First-principles data

formula	system	method	remark	result
a-SiO$_2$ (4.1 OH/nm²)	reaction O-[C6H12BO2]* + MoO2Cl2 → O-MoOCl2(O[C6H12BO2])* at a full inhibitor layer of pinacolborane (bound by HBpin + H* → BC6H12O2* + H2; 2.8 per nm²), A = 1.45 nm², P = 10 Pa	transition-state theory on optB88-vdW//r2SCAN+rVV10	not checked against measurements; an unconfirmed saddle; one patch of a glass that a learned potential made; the reference layer relaxed to a lower form; the slab has a lower form; with estimated vibrations	Arrhenius activation energy of the reaction from the adsorbed state (400 °C) 1.12 eV; log10 of the rate constant of the reaction from the adsorbed state in s⁻¹ (400 °C) 4.0; log10 of the reverse rate constant in s⁻¹ (400 °C) 7.1; log10 of the forward rate per site in s⁻¹, ignoring the reverse reaction (400 °C) -4.9
a-Si$_3$N$_4$ slab terminated by NH$_2$ (4.3 nm⁻²) and NH (4.3 nm⁻²)	reaction N-H* + Hf(MeCp)2Me(OMe) → N-Hf(MeCp)2Me* + MeOH (Hf(MeCp)2Me(OMe) = methoxo(methyl)bis(methylcyclopentadienyl)hafnium) at a full inhibitor layer of acetic acid (bound by AcOH + NH2* → C2H3O2* + NH3; 4.3 per nm²), A = 1.16 nm², P = 10 Pa	transition-state theory on HSE06-D3(BJ)//r2SCAN+rVV10	not checked against measurements; a spectator ligand has slipped on or left its metal; its edge-sharing tetrahedra may be unusually reactive; one patch of a glass that a learned potential made; the slab has a lower form; with estimated vibrations	Arrhenius activation energy of the reaction from the adsorbed state (250 °C) 2.43 eV; log10 of the rate constant of the reaction from the adsorbed state in s⁻¹ (250 °C) -13.6; log10 of the reverse rate constant in s⁻¹ (250 °C) 10.5; log10 of the reaction probability per collision (250 °C) -25.1
amorphous Al2O3 with 7.2 OH per nm²	reaction O-H* + WCl5 → O-WCl4* + HCl at a full inhibitor layer of acetic acid (bound by AcOH + OH* → C2H3O2* + H2O; 5.4 per nm²), 1.11 nm² cell, gas at 10 Pa	transition-state theory on r2SCAN+rVV10	not checked against measurements; a surface atom is drawn up, over an unknown barrier; an unconfirmed saddle; one patch of a glass that a learned potential made; other bonds change too; the reference layer relaxed to a lower form; the slab has a lower form; with estimated vibrations	Arrhenius activation energy of the reaction from the adsorbed state (400 °C) 2.95 eV; log10 of the prefactor of the reaction from the adsorbed state in s⁻¹ (400 °C) 13.8; log10 of the rate constant of the reaction from the adsorbed state in s⁻¹ (400 °C) -8.3; log10 of the reaction probability per collision (400 °C) -16.8
pristine W(110)	reaction HfCp(NMe2)3 → C11H22HfN3* + H* (by C-H scission; HfCp(NMe2)3 = (cyclopentadienyl)tris(dimethylamido)hafnium) at a full inhibitor layer of trichloro(propyl)silane (bound by Si(nPr)Cl3 → SiC3H7* + 3 Cl*; 1.3 per nm²), A = 1.48 nm², P = 10 Pa	transition-state theory on r2SCAN+rVV10	not checked against measurements; the inhibitors move aside, over an unknown barrier; with estimated vibrations	Arrhenius activation energy of the reaction from the adsorbed state (250 °C) 0.56 eV; log10 of the prefactor of the reaction from the adsorbed state in s⁻¹ (250 °C) 13.1; log10 of the rate constant of the reaction from the adsorbed state in s⁻¹ (250 °C) 7.8; log10 of the reverse rate constant in s⁻¹ (250 °C) 2.0; log10 of the reaction probability per collision (250 °C) -5.7
a-HfO$_2$ (6.7 OH/nm²)	reaction Ru(chd)(CO)3 → Ru(chd)(CO)2* + CO (Ru(chd)(CO)3 = tricarbonyl(1,3-cyclohexadiene)ruthenium), A = 1.19 nm², P = 10 Pa	transition-state theory on ωB97M-V//r2SCAN+rVV10	r2SCAN+rVV10 missed its lab check on sticking probabilities; one patch of a glass that a learned potential made	Arrhenius activation energy of the reaction from the adsorbed state (250 °C) 1.51 eV; log10 of the rate constant of the reaction from the adsorbed state in s⁻¹ (250 °C) -1.7; log10 of the reverse rate constant in s⁻¹ (250 °C) 9.0; log10 of the reaction probability per collision (250 °C) -9.8